First-principles data

When Cl₆PaZn [C2/m] is calculated with r2SCAN+rVV10, the ΔEf is -1.90 eV/atom.
When Ca2CdOsO6 [R3] is calculated with r2SCAN meta-GGA, the plasma energy is 0.52 eV, the root mean square (RMS) electron velocity on the Fermi surface is 0.74 ×10⁵ m/s, the product of electrical resistivity ρ and carrier mean free path λ is 145 ×10⁻¹⁶ Ω m², the min. plasma freq. is 0.45 eV, the highest plasma frequency ωp in any direction is 0.64 eV and the resistivity scaling figure of merit ρλ for the best axis is 98.3 ×10⁻¹⁶ Ω m².
We ran r2SCAN+rVV10 on Cl₄LiPbTl [P2₁/m] and found that its avg. Bader vol. (Li) is 3.3 Å³, its avg. Bader vol. (Tl) is 31.6 Å³, its avg. Bader vol. (Pb) is 23.4 Å³ and its avg. Bader vol. (Cl) is 31.3 Å³.
We ran r2SCAN+U on Br₅Ce₄Rh [C2/m] and found that its Ce 5d PDOS at EF (states/eV/Ce atom) is 0.54, its Ce 4f PDOS at EF (states/eV/Ce atom) is 0.081, its Rh 4d PDOS at EF (states/eV/Rh atom) is 0.054 and its Br 4p PDOS at EF (states/eV/Br atom) is 0.023.
We ran r2SCAN meta-GGA on Sr₂P₄O₁₂·6H₂O [P-1] and found that its elastic tensor component C45 is 1.4 GPa, its elastic tensor component C46 is 2.1 GPa and its elastic tensor component C56 is -3.0 GPa.
We ran r2SCAN meta-GGA on Cu₄Ge₄Nb₅ [I4/m] and found that its perceptual lightness L* is 76, its a* coordinate in CIELAB color space is 1, its CIELAB yellow-blue coordinate b* is 2 and its CIELAB chroma C* is 2.
We ran r2SCAN+U on CaCuO₈W₂ [P-1] and found that its mean-field critical temperature is 31 K, its ΘCW is -40 K, its energy span of the magnon dispersion is 18 meV, its fastest spin-wave speed is 15 km s⁻¹ and its lowest magnon velocity is 1.6 km s⁻¹.
We ran r2SCAN meta-GGA on Cs₂O₇Rb₂V₂ [C2/m] and found that its E_hull is 0.0 meV per atom, its cohesive energy is 4.94 eV/atom and its theoretical density is 4.08 g/cc.
When DyNi3Al9 [R32] is calculated with r2SCAN meta-GGA (remark: metallic, and in good metals electrons carry most of the heat), the K/G is 1.32, the speed of longitudinal sound waves is 7.01 km s⁻¹, the transverse sound velocity is 4.30 km s⁻¹, the average speed of sound is 4.75 km s⁻¹, the θD is 562 K and the κ_min is 1.4 W/mK.
When Zr3IrPdAuZn3 [P-6] is calculated with r2SCAN meta-GGA, the 400–700 nm absorption cross section per volume of a sphere in water in the small-particle limit is 14 μm²/μm³ and the 700–1350 nm absorption cross section per volume of a sphere in water in the small-particle limit is 5.4 μm²/μm³.
When CaSn₆Sr₂ [C2/m] is calculated with r2SCAN meta-GGA, the computed energy band gap is 0.00 eV.
When Cl₄In₂NaTl [P2/m] is calculated with HSE06 hybrid DFT, the computed energy band gap is 1.90 eV.
When Al₃Mg₃PtSn₂ [P-62m] is calculated with r2SCAN meta-GGA, the number of 5d electrons per platinum atom in filled states is 9.1, the occupied Pt 5d band centre relative to EF is -4.48 eV, the number of 3p electrons per aluminum atom in filled states is 2.4, the occupied Al 3p band centre relative to EF is -3.98 eV, the number of 5s electrons per tin atom in filled states is 1.5 and the occupied Sn 5s band centre relative to EF is -7.77 eV.
We ran r2SCAN meta-GGA on Ni₉Sc₂Y [R-3m] and found that its ΔEf is -0.41 eV/atom.
We ran r2SCAN+rVV10 on BaSnOTe [Pnma] and found that its mean atoms-in-molecules (AIM) charge on Ba is 1.49 e, its mean atoms-in-molecules (AIM) charge on Sn is 0.88 e, its mean atoms-in-molecules (AIM) charge on O is -1.36 e and its mean atoms-in-molecules (AIM) charge on Te is -1.01 e.
When Cm₅Re₂O₁₂ [C2/m] is calculated with r2SCAN meta-GGA, the maximum integrated spin magnetization within an atomic sphere is 6.36 μB.
When Pd₂RhSe₆ [C2/m] is calculated with r2SCAN+rVV10, the volume is 21.4 Å³ per atom.
When Sc2MgHfP4 [P2/m] is calculated with r2SCAN meta-GGA, the plasma energy is 2.25 eV, the root mean square (RMS) electron velocity on the Fermi surface is 5.66 ×10⁵ m/s, the product of electrical resistivity ρ and carrier mean free path λ is 56.9 ×10⁻¹⁶ Ω m², the min. plasma freq. is 2.19 eV, the highest plasma frequency ωp in any direction is 2.32 eV and the resistivity scaling figure of merit ρλ for the best axis is 53.7 ×10⁻¹⁶ Ω m².
When C₆H₆Cl₂FeN₂S₂ [C2/c] is calculated with r2SCAN+rVV10, the E_hull is 281 meV per atom, the cohesive energy is 4.57 eV/atom and the theoretical density is 2.11 g/cc.
When CoNiPd₂Te₆ [R3] is calculated with r2SCAN meta-GGA, the mean local plus induced spin moment per Co atom is 1.59 μB.
We ran r2SCAN meta-GGA on Ni6RuPt5 [Immm] and found that its Ni 3d PDOS at EF (states/eV/Ni atom) is 1.40, its Ru 4d PDOS at EF (states/eV/Ru atom) is 0.77 and its Pt 5d PDOS at EF (states/eV/Pt atom) is 0.58.
We ran r2SCAN meta-GGA on AuPd₂Zn₆ [P-62m] and found that its compression modulus is 124 GPa.
When Ce2O2IBr [P4mm] is calculated with r2SCAN+U, the opposite-spin valence band edge below the VBM is 1.91 eV and the spin splitting between the conduction band edges is 0.56 eV.
We ran r2SCAN meta-GGA on CaPPd [Pmc2₁] and found that its plasma energy is 0.35 eV, its root mean square (RMS) electron velocity on the Fermi surface is 1.79 ×10⁵ m/s, its product of electrical resistivity ρ and carrier mean free path λ is 799 ×10⁻¹⁶ Ω m², its min. plasma freq. is 0.27 eV, its highest plasma frequency ωp in any direction is 0.46 eV and its resistivity scaling figure of merit ρλ for the best axis is 511 ×10⁻¹⁶ Ω m².